Calculated properties

GaKSSe [No. 12] by r²SCAN => average electron effective mass 0.96 m_e
GaNaSi [No. 194] by r²SCAN => average electron effective mass 0.41 m_e
In$_{2}$NaCl$_{3}$ [No. 71] by r2SCAN+rVV10 => average electron effective mass 0.39 m_e
Zn$_{4}$Mg$_{2}$Se$_{3}$S$_{2}$Te [No. 1] by HSE06 => average electron effective mass 0.17 m_e
I₄InKRb₂ [P2/m] by r²SCAN (remark: doubtful) => average electron effective mass 0.54 m_e
TaCsOBrF$_{3}$ [No. 1] by HSE06+D3(BJ) (remark: doubtful) => average electron effective mass 1.57 m_e
AlInTeS$_{2}$ [No. 8] by r2SCAN+rVV10 => average electron effective mass 0.23 m_e
SnSrTe$_{2}$ [No. 166] by GGA-PBEsol => average electron effective mass 0.18 m_e
OsKCsO$_{4}$ [No. 82] by GGA-PBEsol => average electron effective mass 3.25 m_e
Pb$_{4}$SSe$_{2}$Te [No. 65] by r²SCAN (remark: doubtful) => average electron effective mass 0.15 m_e
Pb$_{3}$MgSe$_{3}$Te [No. 160] by LDA => average electron effective mass 0.45 m_e
lithium hexachlorohafnate [No. 148] by LDA (VWN) (remark: doubtful) => average electron effective mass 2.60 m_e
chalcopyrite CuBTe$_{2}$ by LDA (remark: doubtful) => average electron effective mass 0.41 m_e
ordered AlP$_{0.2}$As$_{0.8}$ [No. 82] by HLE17 (remark: doubtful) => average electron effective mass 0.39 m_e
AgScS2 [P-4m2] by HSE06 => average electron effective mass 1.14 m_e
Ag$_{3}$K$_{3}$Sb$_{2}$ [No. 166] by HLE16 => average electron effective mass 0.47 m_e
RhBa$_{4}$AsBrCl [No. 10] by r²SCAN => average electron effective mass 0.49 m_e
NaCaP [F-43m] by SCAN => average electron effective mass 0.65 m_e
GaLi$_{2}$BTe$_{4}$ [No. 82] by GGA-PBEsol => average electron effective mass 0.50 m_e
MgPb2HgTe4 [Pm] by BLYP (remark: doubtful) => average electron effective mass 0.17 m_e
InAgSe$_{2}$O$_{8}$ [No. 12] by GGA-PBEsol => average electron effective mass 0.40 m_e
CdZn2S3 [P3m1], +2.4% biaxial strain in the (11-20) plane, other dimensions held by LDA => average electron effective mass 0.14 m_e
Zn3HgS3Se [Pm] by r2SCAN+D4 => average electron effective mass 0.14 m_e
CdZn4Te5 [R3m] by LDA => average electron effective mass 0.06 m_e
Cs3RbCl4 [Cmmm] by LDA => average electron effective mass 0.56 m_e
Al2TeS2 [Cc] by r2SCAN+D3(BJ) => average electron effective mass 0.43 m_e
PtZr$_{3}$S$_{3}$Se$_{5}$ [No. 156] by vdW-DF2 (remark: doubtful: the gap is so narrow that the bands may be inverted) => average electron effective mass 0.77 m_e
La$_{3}$KCs$_{2}$Te$_{5}$Se [No. 1] by r²SCAN (remark: doubtful) => average electron effective mass 0.63 m_e
VGaBa$_{2}$O$_{6}$ [No. 225] by GGA-PBEsol => average electron effective mass 1.56 m_e
TlBaO$_{6}$I [No. 149] by r2SCAN+rVV10 => average electron effective mass 0.46 m_e
Cd2Zn2S3Se [R3m] by GGA-PBEsol => average electron effective mass 0.12 m_e
RbKAg2Se2 [P4mm] by PBEsol+D3(BJ)-ATM => average electron effective mass 0.12 m_e